{"formula": "Ba3In5", "sg": "#194", "case": "Pb dopant on an In site (3-fold site), 1 out of 20", "xc": "PBEsol", "substitutional energy [eV]": -0.23}
{"formula": "Hf6O", "sg": "#12", "case": "P dopant on an O site, 1 out of 4", "xc": "PBEsol", "substitutional energy [eV]": 4.32}
{"formula": "Sn2GeSi11", "sg": "#8", "case": "In dopant on a Sn site (site 1 of 2), 1 out of 6", "xc": "r²SCAN", "substitutional energy [eV]": 0.35}
{"formula": "TaNb6C3N4", "sg": "Cm", "case": "Cl substituting for N (site 4 of 4), 1 in 12", "xc": "HSE06", "remark": "doubtful: it includes the strain energy of another functional's geometry", "substitutional energy [eV]": 2.12}
{"formula": "Sr2Ni9Ga", "sg": "#65", "case": "Cd dopant on a Ga site, 1 out of 4", "xc": "PBEsol", "substitutional energy [eV]": 1.24}
{"formula": "4Hb-TaS2", "case": "Pd dopant on a Ta site (site 1 of 2), 1 out of 12", "xc": "r²SCAN", "remark": "doubtful: it includes the strain energy of another functional's geometry", "substitutional energy [eV]": 3.11}
{"formula": "Hf5N4", "sg": "#166", "case": "O dopant on a N site (site 2 of 2), 1 out of 16", "xc": "PBEsol", "substitutional energy [eV]": -0.93}
{"formula": "NbPt2", "sg": "#71", "case": "Cd dopant on a Pt site, 1 out of 18", "xc": "PET-MAD-S 1.6 (machine-learned potential)", "substitutional energy [eV]": 1.14}